Calculated properties

[r2SCAN+rVV10] rhombohedral BaNiF6(10-10)/sillenite Bi12GeO20(100): ideal work of separation (W_sep) = 0.524 J/m^2, smallest cross-interface atomic separation = 2.40 angstrom, interfacial dipole shift = 2.74 eV
[r2SCAN+rVV10] hexagonal TaSi2(10-11)/cubic GaN(110): smallest cross-interface atomic separation = 1.74 angstrom, interfacial dipole shift = -0.0710 eV
[r2SCAN+rVV10 with HSE06 band edges] monoclinic Al2O3(100)/rhombohedral LiCoO2(10-14) interface: VBO (Al2O3 relative to LiCoO2) = -1.05 eV, CBO (Al2O3 relative to LiCoO2) = 1.33 eV
[r2SCAN+rVV10 with HSE06 band edges] orthorhombic TiGe2(010) contact on cubic CaSe(100), fit 2 (remark: this method failed a lab check: a barrier's change between two metals on one substrate): barrier height ΦBn = 0.919 eV, barrier height ΦBp = 1.93 eV
[r2SCAN meta-GGA] Ca2HfZrO6 in P42/n, (110) surface: E_surf = 1.4 J/m^2
[HSE06 with spin–orbit coupling] GaSb/Al0.125Ga0.875Sb on GaSb(001): CBO (Al0.125Ga0.875Sb relative to GaSb) = 0.0671 eV, VBO (GaSb relative to Al0.125Ga0.875Sb) = 0.0600 eV, calculated band gap Eg of GaSb = 0.589 eV, calculated band gap Eg of Al0.125Ga0.875Sb = 0.716 eV
[DFT (PBEsol)] Ru4ScDySi2C2 in No. 38: V/N = 14 A^3/atom
[r2SCAN+rVV10 with HSE06 band edges] P-3m1 MgBr2(0001) on P63mc ZnO(0001)A: VBO (MgBr2 relative to ZnO) = 0.579 eV, CBO (MgBr2 relative to ZnO) = 3.52 eV
[r2SCAN+rVV10 with HSE06 band edges] fcc Pt(100) contact on zinc-blende ZnTe(100) (remark: this method failed a lab check: a barrier's change between two metals on one substrate): barrier height ΦBn = 1.77 eV, barrier height ΦBp = 0.268 eV
[r2SCAN with HSE06 band edges] Ho/CdSe(0001) contact (remark: this method failed a lab check: a barrier's change between two contacts on one III–V crystal; this method failed a lab check: a barrier's change between two nitrides or other such compounds on Si or Ge; 4f levels left out): barrier height ΦBn = -0.647 eV, barrier height ΦBp = 2.06 eV
[r2SCAN+rVV10 with HSE06 band edges] rock-salt LiF(100)/anti-Ruddlesden-Popper Ca4P2O(001) interface: VBO (LiF relative to Ca4P2O) = -6.25 eV, CBO (LiF relative to Ca4P2O) = 3.57 eV
[r2SCAN meta-GGA] AlNa2Si3ON5 in No. 7: ΔEf = -1.5 eV atom⁻¹
[r2SCAN+rVV10] rhombohedral Sb(0001)/cubic ZnS(111)A, fit 2: smallest cross-interface atomic separation = 3.09 angstrom, interfacial dipole shift = -0.244 eV
[r2SCAN+rVV10 with HSE06 band edges] cubic SrTe(100)/orthorhombic Ta3I7(001) interface: VBO (SrTe relative to Ta3I7) = 0.971 eV, CBO (SrTe relative to Ta3I7) = 1.93 eV
[r2SCAN+rVV10 with HSE06 band edges] Fd-3m Ge(110) on Pca21 HfO2(110): VBO (Ge relative to HfO2) = 4.24 eV, CBO (Ge relative to HfO2) = -1.13 eV; vs observed: the interface of Ge with HfO2: valence band offset = 3 eV (Ge's edge is the higher, film, oxide grown by MOCVD, internal photoemission), conduction band offset = 2.2 eV (HfO2's edge is the higher, film, oxide grown by MBE, internal photoemission)
[r2SCAN+rVV10 with HSE06 band edges] cubic NaBr(110)/tetragonal K2PtCl4(201) interface: VBO (NaBr relative to K2PtCl4) = -0.852 eV, CBO (NaBr relative to K2PtCl4) = 1.41 eV
[r2SCAN meta-GGA] SnPa2O2 in No. 139: ΔEf = -2.4 eV atom⁻¹
[r2SCAN+rVV10 with HSE06 band edges] trigonal MgI2(0001)/trigonal La2O2S(0001) interface: VBO (MgI2 relative to La2O2S) = -1.25 eV, CBO (MgI2 relative to La2O2S) = -1.20 eV
[r2SCAN+rVV10 with HSE06 band edges] P42/mnm MnF2(100) on P4mm BaTiO3(110): VBO (MnF2 relative to BaTiO3) = 0.0408 eV, CBO (MnF2 relative to BaTiO3) = 1.57 eV
[r2SCAN+rVV10 with HSE06 band edges] cubic NaBr(100)/orthorhombic CuSbS2(001) interface: VBO (NaBr relative to CuSbS2) = -1.46 eV, CBO (NaBr relative to CuSbS2) = 2.24 eV
[r2SCAN with HSE06 band edges] PtGa2/Ge(100) contact (remark: this method failed a lab check: a barrier's change between two nitrides or other such compounds on Si or Ge): barrier height ΦBn = 0.704 eV, barrier height ΦBp = -0.0513 eV
[r2SCAN+rVV10] rock-salt KI(100)/tetragonal PtS(101): ideal work of separation (W_sep) = 0.564 J/m^2, smallest cross-interface atomic separation = 2.80 angstrom, interfacial dipole shift = -1.90 eV
[HSE06 with spin–orbit coupling] Ga0.1875In0.8125As/In0.5625Al0.1875Ga0.25As0.8125Sb0.1875 (substrate: In0.75Al0.25As(001)): CBO (In0.5625Al0.1875Ga0.25As0.8125Sb0.1875 relative to Ga0.1875In0.8125As) = 0.326 eV, VBO (Ga0.1875In0.8125As relative to In0.5625Al0.1875Ga0.25As0.8125Sb0.1875) = -0.0724 eV, calculated band gap Eg of Ga0.1875In0.8125As = 0.406 eV, calculated band gap Eg of In0.5625Al0.1875Ga0.25As0.8125Sb0.1875 = 0.660 eV
[r2SCAN+rVV10] stack of two Nb2Te6I monolayers (remark: this method failed a lab check: work of separation): work of adhesion (Wad) = 0.309 J/m^2